DFT results

[DFT (r2SCAN)] NbIn7S2 (space group P-6m2): charge-current spin polarization P_j (majority spin positive) = 0.0 %
[DFT (r2SCAN)] K2NiF4-type Sr2VO4: charge-current spin polarization P_j (majority spin positive) = 100 %
[DFT (r2SCAN)] rhombohedral Zn2AuGaO4 (space group R3m, No. 160): charge-current spin polarization P_j (majority spin positive) = 0.0 %
[DFT (r2SCAN)] cubic Fe2CoRh (space group Fm-3m, No. 225): charge-current spin polarization P_j (majority spin positive) = 68 %
[r2SCAN+rVV10] monoclinic NiRuTaTe2 (space group P21, No. 4): charge-current spin polarization P_j (majority spin positive) = 0.0 %
[DFT (r2SCAN)] monoclinic LiY4RhSi4 (space group P21/m, No. 11): charge-current spin polarization P_j (majority spin positive) = 11 %
[DFT (r2SCAN)] rhombohedral Y3MnNi8 (space group R-3m, No. 166): charge-current spin polarization P_j (majority spin positive) = 21 %
[DFT (r2SCAN)] orthorhombic YPtGe (space group Pnma, No. 62): charge-current spin polarization P_j (majority spin positive) = 0.0 %
[DFT (r2SCAN)] La4Cu2S3 (space group P-3m1): charge-current spin polarization P_j (majority spin positive) = 0.0 %
[DFT (r2SCAN)] orthorhombic HfNiBe (space group Pnma, No. 62): charge-current spin polarization P_j (majority spin positive) = 0.0 %
[DFT (r2SCAN)] orthorhombic NaMoO3 (space group Pnma, No. 62): charge-current spin polarization P_j (majority spin positive) = 0.0 %
[DFT (r2SCAN)] cubic HfRhSn (space group F-43m, No. 216): charge-current spin polarization P_j (majority spin positive) = 0.0 %
[DFT (r2SCAN)] hexagonal Mo2NiRuP2 (space group P-62m, No. 189): charge-current spin polarization P_j (majority spin positive) = 0.0 %